Calculated properties

| crystal | space group | functional | result |
|---|---|---|---|
| Y6GeAs2Te3 | C2/m | r2SCAN+rVV10 | distance between the nearest yttrium and germanium atoms 2.85 angstrom; distance between the nearest yttrium and arsenic atoms 2.87 angstrom; distance between the nearest yttrium and tellurium atoms 3.12 angstrom |
| InIr2Y6 | Immm | r2SCAN | first-neighbor distance r(Ir–Ir) 2.64 angstrom; distance between the nearest yttrium and iridium atoms 2.76 angstrom; distance between the nearest yttrium and indium atoms 3.16 angstrom |
| MgFe2O9P2 | Pnma | r2SCAN+U | distance between the nearest phosphorus and oxygen atoms 1.50 angstrom; distance between the nearest iron and oxygen atoms 1.90 angstrom; distance between the nearest magnesium and oxygen atoms 2.04 angstrom |
| SnPd3Ba2 | R-3m | r2SCAN | distance between the nearest palladium and tin atoms 2.82 angstrom; distance between the nearest barium and palladium atoms 3.23 angstrom |
| In3Mg2Ba | Cmcm | r2SCAN | distance between the nearest magnesium and indium atoms 2.90 angstrom; first-neighbor distance r(In–In) 3.02 angstrom; distance between the nearest barium and indium atoms 3.63 angstrom |
| NpCs4Br7 | C2/m | r2SCAN+rVV10 | distance between the nearest neptunium and bromine atoms 2.84 angstrom; distance between the nearest cesium and bromine atoms 3.47 angstrom |
| C8H24Cl2N4 | P21/c | r2SCAN+rVV10 | distance between the nearest hydrogen and nitrogen atoms 1.02 angstrom; distance between the nearest carbon and hydrogen atoms 1.09 angstrom; distance between the nearest hydrogen and chlorine atoms 2.09 angstrom |
| Co2GaGe2 | C2/c | r2SCAN | distance between the nearest cobalt and germanium atoms 2.31 angstrom; distance between the nearest cobalt and gallium atoms 2.40 angstrom |